Simulation summary

1. TiWS2Te2 (P3m1): HSE06+D3(BJ) (remark: without LO-TO splitting) highest zone-center phonon 427 cm-1
2. antifluorite Li2S (Fm-3m): DD-RSH-CAM computed band gap 5.3 eV